DFT results

Compound  Symmetry  Case  experiment  Functional  Result
Bi2GeSe5  Pnma  -  -  r²SCAN  average volume per atom 27.9 Å^3/atom
InGaO  Pbca  -  -  r²SCAN  heat of formation -1.14 eV atom⁻¹
HfGeAs2  P2_1/m  -  -  r2SCAN+rVV10  mass density 8.91 g cm⁻³; E_compound − E_competing phases 121 meV per atom; E_coh per atom 4.75 eV atom⁻¹; Fermi-level density of states 0.17 per eV per atom
K2ZnH2O  Cmcm  -  -  G0W0@HSE06  minimum direct energy gap E_g from HSE06-based G₀W₀ 5.63 eV; minimum direct gap minus fundamental gap (G0W0 on HSE06) 0.23 eV
Ni2Au  P-3  -  -  r²SCAN  average volume per atom 12.9 Å^3/atom
TlInO4H2  R-3m  -  -  r2SCAN+rVV10  calculated energy band gap 1.40 eV
MgAg4Bi2  C2/m  -  -  r2SCAN+rVV10  mass density 9.18 g cm⁻³; E_compound − E_competing phases 28 meV per atom; E_coh per atom 2.84 eV atom⁻¹; Fermi-level density of states 0.27 per eV per atom
Mg3Ga2O4  P-3m1  -  -  r²SCAN  average volume per atom 11.6 Å^3/atom
Fe2GeO5  I4_1/amd  -  -  r²SCAN  magnetization M 0.00 Bohr magnetons per atom
MgSnSe  Cm  -  -  r2SCAN+rVV10  mass density 4.25 g cm⁻³; E_compound − E_competing phases 55 meV per atom; E_coh per atom 3.59 eV atom⁻¹; Fermi-level density of states 0.01 per eV per atom
Co2Ni6Cu2H5  P-3m1  -  -  PBEsol  compression modulus 212 GPa
ZrSeF2  P-1  -  -  r2SCAN+rVV10  average volume per atom 16.9 Å^3/atom
TiTeF8  Pnma  -  -  r2SCAN+rVV10  magnetization M 0.00 Bohr magnetons per atom
FeSi3  Imma  -  -  r²SCAN  calculated energy band gap 0.00 eV
In2Sb2Te3  R-3m  -  -  HSE06 with spin-orbit coupling  calculated energy band gap 0.00 eV
NaLiCuOF2  P-1  -  -  r²SCAN  average volume per atom 10.3 Å^3/atom
Cu12Fe17RuO40  C2/m  -  -  r²SCAN  heat of formation -1.29 eV atom⁻¹
MnScN2  Pmc21  -  -  r²SCAN  average volume per atom 10.5 Å^3/atom
Ba5CuC2O2  C2/m  -  -  r²SCAN  mass density 4.87 g cm⁻³; E_compound − E_competing phases 58 meV per atom; E_coh per atom 4.60 eV atom⁻¹; Fermi-level density of states 0.16 per eV per atom
KCN  P63mc  -  KCN (I, Fm-3m): formation enthalpy -113.47 kJ/mol, or -0.39201 eV/atom (298.15 K, solution calorimetry)  r²SCAN  heat of formation -0.30 eV atom⁻¹
SrCoO2F  P21  no spin  -  r2SCAN+U  mass density 5.23 g cm⁻³
Ag3Sn2Ge3P6  I-43m  (110) surface  -  r²SCAN  surface energy 0.87 J/m2
Cu2ZnO2  P212121  -  -  r2SCAN+rVV10  magnetization M 0.00 Bohr magnetons per atom
MnSO4·H2O  C2/c  -  -  r2SCAN+U  rigidity modulus 21 GPa; Young's modulus E 55 GPa